crystal & case & functional & remark & result \\
\hline
parallel-oriented MoSe₂ bilayer during a lateral shift of its top layer from AbA BcB to AbA CaC stacking & under a vertical pressure of 8 GPa, sites lettered from the bottom, anions in capitals & optB86b-vdW & not checked against measurements & lattice constant a (taken from the isolated layer and kept fixed) 3.291 Å; change in the electrostatic potential discontinuity, top-side minus bottom-side vacuum 247.3 mV; half the magnitude of the change in 2D out-of-plane polarization on switching 1.095 pC/m; C11 component of the monolayer's 2D stiffness tensor 116.4 N/m; C12 component of the monolayer's 2D stiffness tensor 25.3 N/m \\
5-layer stack of GaS in AbbA CaaC AbbA CaaC AbbA stacking & sites lettered from the bottom, anions in capitals & optB86b-vdW & not checked against measurements & lattice constant a (taken from the isolated layer and kept fixed) 3.592 Å; areal binding energy per interlayer interface 19.28 meV Å⁻²; potential step (top vacuum minus bottom vacuum) 0.0 mV; out-of-plane 2D polarization (positive upward) 0.000 pC/m \\
a 3-layer stack of WSi2N4 in AbBcBbA BcCaCcB AbBcBbA stacking & sites lettered from the bottom, anions in capitals & r²SCAN+rVV10 & - & lattice constant a (taken from the isolated layer and kept fixed) 2.895 Å \\
antiparallel bilayer of ZrS2 on GaSe sliding from AbbA BaC to AbbA CbA stacking & sites lettered from the bottom, anions in capitals, strained to a common lattice & r²SCAN+rVV10 & not checked against measurements & lattice constant 3.715 Å; biaxial strain Δa/a0 of the GaSe sheet -0.96 %; biaxial strain Δa/a0 of the ZrS₂ sheet 1.04 %; change in the electrostatic potential discontinuity, top-side minus bottom-side vacuum -7.9 mV; half the magnitude of the change in 2D out-of-plane polarization on switching 0.035 pC/m; interlayer binding energy (in AbbA CbA stacking) 16.09 meV/Å² \\
a parallel bilayer of SnS2 on H-MoTe2 sliding from AbA BcA to AbA CaB stacking & sites lettered from the bottom, anions in capitals, strained to a common lattice & rev-vdW-DF2 & not checked against measurements & lattice constant 3.592 Å \\
4-layer stack of BN in Ab Ca Ac Ca stacking & sites lettered from the bottom, anions in capitals & r²SCAN+rVV10 & - & lattice constant a (taken from the isolated layer and kept fixed) 2.498 Å \\
an α-In2Se3-type monolayer of In2Se3 & at -2% biaxial strain, relaxed from a polar start, fourfold metal below and sixfold above & PBEsol & not checked against measurements; another form is lower than the polar one & lattice constant 3.943 Å; height difference h between the uppermost and lowermost atomic planes 6.85 Å; height of the middle anion above the metals' mean 0.414 Å; out-of-plane 2D polarization (positive upward) -11.11 pC/m; out-of-plane electrostatic potential difference Δφ, vacuum above minus below -1.255 V; mean in-plane 2D stress (positive if tensile) -2.06 N/m \\
two-layer stack of SnSe₂ over GaSe in parallel orientation with interlayer slip from AbbA BcA to AbbA CaB & sites lettered from the bottom, anions in capitals, strained to a common lattice & optB86b-vdW & not checked against measurements & lattice constant 3.800 Å; change in the electrostatic potential discontinuity, top-side minus bottom-side vacuum 76.2 mV; half the magnitude of the change in 2D out-of-plane polarization on switching 0.337 pC/m \\
few-layer WSe₂ (N = 3) with AbA CaC AcA stacking order & sites lettered from the bottom, anions in capitals & r²SCAN+rVV10 & - & lattice constant a (taken from the isolated layer and kept fixed) 3.303 Å \\
a bilayer of α-In2Se3-type In2S3 (fourfold side up) on α-In2Se3-type In2S3 (fourfold side down) sliding from AbBcA BaCcB to AbBcA CbAaC stacking & sites lettered from the bottom, anions in capitals & optB86b-vdW & not checked against measurements; a layer's own planes slip at some shifts, so it may keep its form only by symmetry & lattice constant a (taken from the isolated layer and kept fixed) 3.882 Å; change in the electrostatic potential discontinuity, top-side minus bottom-side vacuum -18.2 mV; half the magnitude of the change in 2D out-of-plane polarization on switching 0.081 pC/m \\
antiparallel bilayer SnS₂ sliding from AbC AcB to AbC BaC stacking & under a vertical pressure of 1 GPa, sites lettered from the bottom, anions in capitals & optB86b-vdW & not checked against measurements & lattice constant a (taken from the isolated layer and kept fixed) 3.669 Å; change in the electrostatic potential discontinuity, top-side minus bottom-side vacuum -55.3 mV; half the magnitude of the change in 2D out-of-plane polarization on switching 0.245 pC/m; C11 component of the monolayer's 2D stiffness tensor 73.3 N/m; C12 component of the monolayer's 2D stiffness tensor 17.4 N/m \\
bilayer of WSSe (Se-W-S from the bottom) on MoSSe (Se-Mo-S from the bottom) sliding from AbA BcB to AbA CaC stacking & sites lettered from the bottom, anions in capitals, strained to a common lattice & r²SCAN+rVV10 & not checked against measurements & lattice constant 3.236 Å; biaxial strain of the MoSSe (Se-Mo-S from the bottom) layer 0.02 %; magnitude of the electrostatic potential step across a lone MoSSe layer on this lattice 0.741 V; biaxial strain of the WSSe (Se-W-S from the bottom) layer -0.02 %; magnitude of the electrostatic potential step across a lone WSSe layer on this lattice 0.716 V; change in the electrostatic potential discontinuity, top-side minus bottom-side vacuum 106.4 mV \\